{"formula": "CN adsorbed on Cu(111)", "xc": "rev-vdW-DF2", "remark": "this method missed its lab check", "ΔEf (vs. CH4(g), NH3(g), H2(g)) [eV]": 2.72}
{"formula": "SiHN(C(CH3)(NCH(CH3)2))(CH(CH3)2)* on Co/Si-terminated CoSi2(110)", "xc": "rev-vdW-DF2", "remark": "this method missed its lab check", "formation energy w.r.t. CH4(g) + NH3(g) + SiH4(g) + H2(g) [eV]": 4.81}
{"formula": "CoCp(CO) adsorbed on Co(0001)", "xc": "rev-vdW-DF2", "remark": "this method missed its lab check", "E_form using solid Co and CH4, H2O and H2 gases as references [eV]": 5.93}
{"formula": "CH2CCH(ads) on NiSi(111) with Ni/Si termination", "xc": "optB88-vdW//rev-vdW-DF2", "remark": "the same calculation in rev-vdW-DF2 missed its lab check", "formation energy referenced to gas-phase CH4 and H2 [eV]": 2.76}